Calculated properties

formula  symmetry  system  method  remark  result
Eu2AuGe3  Fmmm  (001) surface, ending in half a plane of Eu over 2 Ge  DFT (r2SCAN)  -  magnetization integrated within the sphere around each topmost Eu atom 6.80 μ_B
monoclinic HfO2  P21/c  Nb on Hf's site next to a vacancy of Hf  DFT (r2SCAN)  Nb_Hf–v_Hf can rearrange into a lower defect; v_Hf(-4) may not be converged  binding energy Eb for Nb_{Hf}^{•} + V_{Hf}′′′′ ⇌ (Nb_{Hf}–V_{Hf})′′′ (> 0 is attractive) 1.34 eV
LaSiP3  P21/c  (102) surface, ending in La over P  DFT (r2SCAN)  -  outward shift δz of outer La atoms with respect to mid-slab -0.17 Å
ZnTa2O6  P42/mnm  Co on Zn's site, in the growth that favours it most  r2SCAN with HSE06 band edges  further charges may be stable  defect formation energy of the +3 charge state for EF at the valence band edge -3.37 eV; defect formation energy of the +2 charge state for EF at the valence band edge -2.68 eV; defect formation energy of the +1 charge state for EF at the valence band edge -1.64 eV; defect formation energy of the 0 charge state for EF at the valence band edge -0.08 eV; defect formation energy of the -1 charge state for EF at the valence band edge 3.72 eV
LaNi2Si  R-3m, #166  one nickel and one silicon atom with their lattice sites swapped, charge: 0  DFT (r2SCAN)  -  formation energy of a close antisite pair 1.51 eV
PtCuSn2  P-3m1, #164  -  DFT (r2SCAN)  -  minimum platinum–copper bond distance d_min 2.63 Å; minimum copper–tin bond distance d_min 2.72 Å
Y2C3  I-43d  neutral C vacancy, C-rich  DFT (r2SCAN)  -  defect formation energy (no ionic relaxation) 1.45 eV
β-Ga2O3  -  pair made of calcium at the gallium position and a gallium monovacancy (Ca_{Ga}–V_{Ga})  PBE0  Ca_Ga–v_Ga can rearrange into a lower defect; v_Ga can rearrange into a lower defect  binding energy Eb for Ca_{Ga}′ + V_{Ga}^{×} ⇌ (Ca_{Ga}–V_{Ga})′ (> 0 is attractive) 1.29 eV